First-principles data

compound, case, functional, remark, quadrupole interaction constant C_Q of the ⁷¹Ga nucleus [MHz]
amorphous InGaZnO4 of low density (5.53 g/cm³), "Ga atom (bonded to 4 O at 1.83 to 1.86 Å) (the lower in coupling of 2 such), defect-free, quenched sample 4", LAK on r2SCAN geometries, such values missed their lab check; a learned potential made the glass, -12.2